crystal & case & theory & remark & result \\
\hline
Ti$_{2}$AlN(0001)/Gd$_{2}$O$_{3}$(110) & - & r2SCAN+rVV10 & - & shortest distance across 1.94 Å; interface dipole 3.35 eV \\
InGaSb$_{2}$(112) [zincblende (110)] covered by AgI(110), lattice match 2 & - & r2SCAN+rVV10 & not checked against measurements & valence offset (film less substrate) -0.91 eV; conduction offset (film less substrate) 0.79 eV \\
Pd$_{7}$Se$_{4}$(100)/ZnGeP$_{2}$(100) & - & r2SCAN+rVV10 & - & shortest distance across 2.31 Å; interface dipole 0.04 eV \\
CuNbO$_{3}$(110) covered by Ca$_{2}$Si(100) & - & r2SCAN+rVV10 with HSE06 band edges & - & valence offset (film less substrate) 1.97 eV; conduction offset (film less substrate) 0.40 eV \\
Fm-3m Cu(111) on R3m MoS2(0001) & - & r2SCAN+rVV10 & this method failed a lab check: work of separation & work of separation 0.85 J/m² \\
rhombohedral Ga$_{2}$O$_{3}$(0001)/WC(11$\bar{2}$0) & - & r2SCAN+rVV10 & an idealized interface; this method failed its lab check & inverse interface capacitance with relaxed ions 0.1 m²/F; added equivalent oxide thickness with relaxed ions 0.1 Å \\
crystalline W$_{3}$MoC$_{4}$ gate electrode on Al$_{2}$O$_{3}$, with 4.5 interfacial O atoms per nm² & - & DFT-r2SCAN & a learned potential made the glass; this method failed its lab check & effective work function 5.790 eV \\
F-43m InAs(110) on Pnma BaCeO3(001) & - & r2SCAN+rVV10 & - & work of separation 1.21 J/m²; shortest distance across 2.13 Å; interface dipole 1.50 eV \\
ScAlO$_{3}$(001) covered by Sr$_{2}$B$_{2}$O$_{5}$(101) & - & r2SCAN+rVV10 with HSE06 band edges & - & valence offset (film less substrate) -0.60 eV; conduction offset (film less substrate) -0.97 eV \\
P replacing Si at the interface between C49-TiSi$_{2}$(131) and Si(111) & 1.3×10¹⁴ per cm² & DFT-r2SCAN & an idealized interface; this method failed its lab check & shift of the electron barrier (doped less clean) -0.17 eV \\
In$_{0.5625}$Al$_{0.3125}$Ga$_{0.125}$P/In$_{x}$Ga$_{1-x}$P (x = 0.8125) heterojunction on In$_{0.5625}$Al$_{0.4375}$P(001) & - & HSE06 + spin-orbit coupling & - & electron barrier from the first layer into the second -0.387 eV; hole barrier from the first layer into the second -0.243 eV; theoretical first layer's gap 2.187 eV; theoretical second layer's gap 1.557 eV \\
Ni$_{2}$Ge(001)/Ni$_{3}$Se$_{2}$(01$\bar{1}$2) & - & r2SCAN+rVV10 & - & work of separation 1.98 J/m²; shortest distance across 2.23 Å; contact potential -0.30 eV \\
HfSiS/monolayer MoTe$_{2}$ & - & r2SCAN+rVV10 & - & unrelaxed work of separation 0.307 J/m²; spacing 3.505 Å; work function of the contact 4.728 eV; change of vacuum level on adding the sheet -0.018 eV \\
interface between Nb$_{3}$Sb and SiGe(100) & - & r2SCAN with HSE06 band edges & this method failed its lab check & electron barrier 0.57 eV; hole barrier 0.46 eV \\
P63/mmc SrIn2P2(0001) on P-3m1 SrMg2N2(0001) & - & r2SCAN+rVV10 with HSE06 band edges & - & valence offset (film less substrate) 1.03 eV; conduction offset (film less substrate) -0.91 eV \\
interface between Ti$_{2}$N and InAlAs$_{2}$(110) & - & DFT-r2SCAN & - & interface energy 1.24 J/m² \\